According to r²SCAN+U, Mn3MoO6 in R-3 has a density ρ of 5.03 g/cm³ and an energy relative to the most stable decomposition products of 63 meV/atom.

At the DFT (r2SCAN) level, SrZn11 in I41/amd shows a density ρ of 7.02 g/cm³, an energy relative to the most stable decomposition products of 16 meV/atom, an E_coh per atom of 1.71 eV per atom and an electronic density of states at the Fermi level N(EF) of 0.16 per eV per atom.

At the DFT (r2SCAN) level, BaTiN2 in R3 shows a density ρ of 4.53 g/cm³, an energy relative to the most stable decomposition products of 178 meV/atom and an E_coh per atom of 5.42 eV per atom.

According to r²SCAN+rVV10, GaSi2As in R3m has a density ρ of 3.93 g/cm³, an energy relative to the most stable decomposition products of 49 meV/atom and an E_coh per atom of 4.10 eV per atom.

According to HSE06+D3, (NO2)8(ClF6)(PF6)7 in Cmmm has a density ρ of 2.53 g/cm³.

At the DFT (r2SCAN) level, CuSc3GeS7 in R-3 shows a density ρ of 3.25 g/cm³ and an E_coh per atom of 4.80 eV per atom.

At the DFT (r2SCAN) level, Ca2Pb2YInTe6 in C2/m shows a density ρ of 5.97 g/cm³, an energy relative to the most stable decomposition products of 40 meV/atom and an E_coh per atom of 3.66 eV per atom.

According to r²SCAN+rVV10, Rh3Bi2 in C2/m has a density ρ of 11.93 g/cm³, an energy relative to the most stable decomposition products of 461 meV/atom, an E_coh per atom of 4.17 eV per atom and an electronic density of states at the Fermi level N(EF) of 0.80 per eV per atom.

At the DFT (r2SCAN) level, ordered Mg0.8Cd0.2O in C2/m shows a density ρ of 4.75 g/cm³, an energy relative to the most stable decomposition products of 58 meV/atom and an E_coh per atom of 4.78 eV per atom.

At the DFT (r2SCAN) level, Na2SiH6 in P42/mnm shows a density ρ of 1.35 g/cm³, an energy relative to the most stable decomposition products of 22 meV/atom and an E_coh per atom of 2.43 eV per atom.

According to r²SCAN+rVV10, Cd(OH)Cl in P6_3mc has a density ρ of 4.65 g/cm³, an energy relative to the most stable decomposition products of -36 meV/atom and an E_coh per atom of 3.29 eV per atom.

At the r²SCAN+rVV10 level, NaAlTeS in C2/c shows a density ρ of 3.16 g/cm³, an energy relative to the most stable decomposition products of 40 meV/atom and an E_coh per atom of 3.69 eV per atom.